1. MoW2Nb2 in Fmm2, (110) surface plane, film thickness 5.2 Å: DFT-PBEsol average DOS within approximately ±0.2 eV of the Fermi level 1.128 states/eV per atom
2. Au4Ti in I4/m, Au-site Al, 4.17% Al substitution: DFT-HSE06 (remark: doubtful: the average over energy may be far from the value at the Fermi level itself, and can even change the other way) average DOS within approximately ±0.4 eV of the Fermi level 0.484 states/eV per atom
3. Sc2AsSb in P63/mmc, Bi substituting for Sb, 1 in 8: r2SCAN+D3(BJ)+SOC (remark: doubtful) average DOS within approximately ±0.4 eV of the Fermi level 0.217 states/eV per atom
4. Al3PAs2 in C2, (100) surface plane, film thickness 11.9 Å: DFT-HSE06 surface formation energy 0.89 J/m2
5. BiHgBaNa in F-43m, neutral missing Ba atom, 32 atoms per supercell, pure elements as reference: MACE-MPA-0 (machine-learned potential) ΔE_f 2.07 eV
6. AgAt in F-43m, (110) surface, 9.4 Å film: WC CBM depth below vacuum 4.08 eV
7. Ni3Ti-type Pd3Ti, Ti-site Pb (site 2 of 2), sublattice concentration 1/12: DFT-r2SCAN cell parameter a 5.530 Å, c-axis lattice parameter 9.021 Å, average nearest-neighbor distance at the 12-coordinate dopant site 2.842 Å, relative change in volume per atom 1.182 %
8. PdO2F2 in P-1: B3LYP calculated largest gap near E_F 2.485 eV, calculated electronic gap between occupied and empty levels 2.485 eV
9. Si5Ge3O16 in P1: rigid-ion Morse (force field) enthalpy of mixing ΔH_mix from the C2/c end members SiO2 and GeO2 9.676 meV/atom
10. Al3CuMg3Ge2 in P-62m, (10-10) surface plane, film thickness 5.8 Å: DFT-HSE06 calculated electronic band gap 0.00 eV
11. Mn2FePtNi2 in P4mm, (110) surface, 5.8 Å film: DFT-r2SCAN magnetization M 2.23 μ_B/atom
12. Al2CuO4 spinel: DFT-PBEsol average DOS within approximately ±0.4 eV of the Fermi level 0.484 states/eV per atom, spin polarization near E_F -70.37 %, max. atomic spin moment m_s 0.632 μ_B
13. Hf2Ta3 in C2/m, (001) surface, 11.6 Å film: DFT-HSE06 average DOS within approximately ±0.2 eV of the Fermi level 0.807 states/eV per atom
14. AlGaPd in I4mm, (100) surface plane, film thickness 6.7 Å: r2SCAN+D3(BJ)-ATM surface formation energy 1.36 J/m2
15. MnCs2F2Cl4 in I4/mmm, (100) surface plane, film thickness 13.8 Å: HISS max. atomic spin moment m_s 2.913 μ_B
16. Cu3SbS4 in Pmn2_1, Cu-site Bi (site 1 of 2), sublattice concentration 1/12: r2SCAN+rVV10 substitutional energy 1.11 eV